According to r²SCAN, amorphous Nd0.8Sc0.2O1.5 on GaN (remark: a learned potential made the glass) has a density ρ of the insulating film of 6.09 g cm⁻³ and a high-frequency dielectric constant of the insulator of 4.09. According to r²SCAN, B0.6Lu0.4O1.5 on a GaN substrate (remark: a learned potential made the glass) has a density ρ of the insulating film of 5.34 g cm⁻³ and a high-frequency dielectric constant of the insulator of 2.79. At the r²SCAN level, La0.6Y0.4O1.5 on a 4H-SiC substrate (remark: a learned potential made the glass) shows a density ρ of the insulating film of 5.68 g cm⁻³ and a high-frequency dielectric constant of the insulator of 4.06. At the r²SCAN level, Al0.5Zn0.5O0.91N0.23 on a GaN substrate (remark: a learned potential made the glass) shows a density ρ of the insulating film of 3.78 g cm⁻³ and a high-frequency dielectric constant of the insulator of 3.32.